rev-vdW-DF2//r2SCAN+rVV10 gives bis(ethylbenzene)molybdenum adsorbed on hydroxylated monoclinic ZrO2(-111), with 4.5 bridging OH per nm² (1.33 nm² cell) (remark: not checked against measurements) an energy of molecular adsorption, with negative values meaning bound of -0.91 eV.

r2SCAN ΔSCF on r2SCAN+rVV10 geometries predicts that an O atom (in CH4O2S, which has no bond to the surface; bonded to S) of reacted MeSO3H (split into CH4O2S (with no bond to the surface) and O (on Si)) on Si(100)-(2×1), with one OH and one H on each dimer, and every OH on the same side of the row (coverage 0.85 per nm²) (remark: not checked against measurements; other products may be lower) has a shift in oxygen 1s binding energy from that of oxygen bonded to sulfur in methanesulfonic acid vapor of -3.11 eV, an initial-state part of the O 1s shift (relative to O bonded to S in gaseous MeSO3H) of -1.19 eV and a final-state (screening) part of the O 1s shift (relative to O bonded to S in gaseous MeSO3H) of -1.92 eV.

PBEsol + Boltzmann transport with a constant relaxation time predicts that LaNi2B2C [I4/mmm] (r2SCAN-relaxed structure) (remark: the same calculation in r2SCAN missed its lab check on Hall coefficients for a constant mean free path; a component's sign depends on the scattering that is assumed) has a normal Hall coefficient at 295 K (low field along a, negative for n-type conduction) of -1.13 ×10⁻¹⁰ m³/C, a low-field ordinary Hall coefficient RH at 295 K for B ∥ c of -0.421 ×10⁻¹⁰ m³/C and an ordinary Hall coefficient R0 in the weak-field limit at 295 K, averaged over directions (negative for electron-like carriers) of -0.893 ×10⁻¹⁰ m³/C.

ωB97M-V//ωB97X-D3(BJ) gives the electron-induced heterolytic cleavage LaCl3(AsH3) → LaCl2(AsH3)⁺ + Cl⁻ in the gas phase (remark: not checked against measurements) a thermochemical reaction threshold ΔE(0 K) of 7.24 eV.

RPBE on rescaled rev-vdW-DF2 geometries predicts that Ge in place of one Ir atom 3.8 Å below the Ir(100) surface (remark: the same calculation in rev-vdW-DF2 missed its lab check on pure metals; the real surface reconstructs, unlike this one) has a ΔE_sub (Ge from Ge(s), Ir to Ir(s)) of 0.55 eV.

rev-vdW-DF2 gives one magnesium atom incorporated on the aluminum sublattice of IrAl at 2.2 Å below the Al/Ir-terminated (110) face (remark: this method missed its lab check on pure metals) a ΔE_sub (Mg from Mg(s), Al to Al(s)) of 1.03 eV and a solute segregation energy (zero at the corresponding site 4.4 Å deep, negative where this site is more stable) of 0.29 eV.

HSE06 + Boltzmann transport with a constant mean free path predicts that polarite (PdBi) (r2SCAN-relaxed structure, b < a < c) (remark: not checked against measurements) has a transverse orbital magnetoresistance Δρ/ρ at Bλ = 100 T nm (averaged over three axes) of 2.8 %, a transverse orbital magnetoresistance Δρ/ρ at Bλ = 1000 T nm (averaged over three axes) of 54 %, a longitudinal orbital MR ratio [ρ(B) − ρ(0)]/ρ(0) at Bℓ = 100 T nm, three-axis mean of 1.2 % and a longitudinal orbital MR ratio [ρ(B) − ρ(0)]/ρ(0) at Bℓ = 1000 T nm, three-axis mean of 17 %.

scalar-relativistic r2SCAN gives an isolated system of one neutral beryllium atom and one neutral barium atom (Φ = V/VC, with VC the bare-nucleus Coulomb repulsion, lowest electronic state found) (remark: not checked against measurements) a Coulomb screening function at an internuclear distance of 0.4 Å of 0.113, a Coulomb screening function at an internuclear distance of 0.45 Å of 0.0947, a Coulomb screening function at an internuclear distance of 0.5 Å of 0.0799, a Coulomb screening function at an internuclear distance of 0.6 Å of 0.0569, a Coulomb screening function at an internuclear distance of 0.7 Å of 0.0412 and a Coulomb screening function at an internuclear distance of 0.8 Å of 0.0307.

B2GP-PLYP-D3(BJ)//ωB97X-D3(BJ) gives the gas-phase dissociative ionization e⁻ + Ti(C5Me5)(OMe)2 → Ti(OMe)2⁺ + C5Me5 + 2 e⁻ (remark: not checked against measurements) a thermochemical reaction threshold ΔE(0 K) of 10.37 eV.

r2SCAN predicts that an In atom (neighbours O at 2.09, 2.13, 2.18, 2.25 and 2.32 Å; nearest metal Zn at 3.34 Å; 2.73 Å from the defect) at an O vacancy (charge +2; the missing O was bonded to 4 In and 1 Zn; nearest metals Zn at 2.2 Å, In at 2.5 Å, In at 2.6 Å, In at 2.7 Å and In at 2.8 Å) in amorphous In-Zn oxide (In:Zn = 5:1) (remark: not checked against measurements; a learned potential made the glass; without the cell's charged background, about 0.2 eV higher per unit of positive charge; with the core hole its sign may differ) has an initial-state In 1s core-level binding energy shift relative to the In average in the defect-free film of 0.55 eV and a defect-induced initial-state shift in the In 1s binding energy of the same atom of 0.45 eV.

PBE0-D3(BJ) gives gaseous Ir(nacnac)3 (nacnac: N,N'-dimethyl-2,4-pentanediiminato) a coordination bond length Ir-N, central atom to ligand of 2.062 Å, a q(Ir) of the central atom, IAO of 1.03 e and an atoms-in-molecules (AIM) charge of the central Ir atom of 1.35 e.

rev-vdW-DF2 predicts that RuCl(CO)2* → Ru(CO)2* + Cl* on Ru/Si-terminated RuSi(110) with the CsCl structure (remark: this method puts whole depositions too far uphill) has a reaction energy at infinite separation of the adsorbed species of 0.32 eV.